r²SCAN+D3(BJ) predicts that ZrTiCl8 in P2 (+1% biaxial strain in the (001) plane) has a lattice constant a of 6.132 Å, a lattice constant b of 7.333 Å, a lattice constant c of 6.183 Å, a density of 2.666 g/cm³, a mean distance to the nearest neighbour of 2.325 Å and a shortest distance from Ti to its first shell of neighbours of 2.180 Å.
DFT (LDA) predicts that cubic MnCoAgSn in No. 216 has a lattice constant a of 6.144 Å, a density of 9.749 g/cm³, a mean distance to the nearest neighbour of 2.661 Å, a shortest distance from Mn to its first shell of neighbours of 2.661 Å and a longest distance from Mn to its first shell of neighbours of 2.661 Å.